Calculated properties

We ran hybrid DFT (HSE06) on a Ca_Sn center in rutile tin(IV) oxide (remark: the host may rearrange around Ca_Sn(+2); shallow levels aren't counted) and found that its most positive stable net charge is 2 e.
When La₂O₅Zn₂ (100) [Pnma] (top layer 2 O, then O, from the bulk band edges) is calculated with DFT (r2SCAN), the valence band maximum below the vacuum level is 4.42 eV.
We ran DFT (r2SCAN) on Ca₂O₆SbSc (101̄) [P2₁/c] (top layer O, then O and O, from the bulk band edges) and found that its E_vac − E_CBM is 2.09 eV.
We ran DFT (r2SCAN) on a neutral V_O center in Cu₇La₈O₁₉ [C2/c] (at (0.05, 0.47, 0.97), Wyckoff 8f, μ_O at the O-rich limit) and found that its formation energy without structural relaxation is 3.29 eV and its net moment change is 2 Bohr magnetons.
When Se on B's site in CuBSeS [Cc] (in the growth that favours it most) is calculated with r²SCAN with HSE06 band edges, the formation energy at the VBM for charge state 0 is 3.33 eV, the formation energy at the VBM for charge state -1 is 4.43 eV, the formation energy at the VBM for charge state -2 is 6.35 eV and the formation energy at the VBM for charge state -3 is 8.73 eV.
We ran DFT (r2SCAN) on a randomly mixed alloy of Re₀.₂₅Hf₀.₇₅ [P6₃/mmc] (remark: The cell didn't keep the structure that is given, since the atoms of one kind of site moved 0.46 Å together, its atoms lie 0.47 Å (rms) from their sites and it was strained by 11%, so its values are those of a distorted form) and found that its volume is 19.8 Å³/atom.
When a F_O center in argutite (germanium oxide) (under the most favorable growth conditions for the defect) is calculated with r²SCAN with HSE06 band edges (remark: further charges may be stable), the formation energy with the Fermi level at midgap is -0.33 eV.
When interstitial O in Bi12GeO20 [I23] is calculated with hybrid DFT (HSE06), the (2+/0) charge transition level above the VBM is 1.03 eV, the (2+/0) charge transition level below the CBM is 2.59 eV, the (0/−) charge transition level above the VBM is 1.44 eV, the (0/−) charge transition level below the CBM is 2.19 eV, the (−/2−) charge transition level above the VBM is 1.50 eV and the (−/2−) charge transition level below the CBM is 2.12 eV.